Computed values

non-crystalline Si2N2O, reaction Si-O + NH3 → Si-NH2 + H-O of one molecule with one Si-O bond, at one Si–O–Si linkage of 120°, 1.63 Å breaking bond selected for a low-energy saddle point, target Si bonded to 3 O and 1 N, leaving O to 2 Si by r2SCAN on r2SCAN+rVV10 geometries (remark: not checked against measurements; a learned potential made the glass) → pre-reaction complex (PRC) formation energy from the free gas molecule and the empty glass host -0.71 eV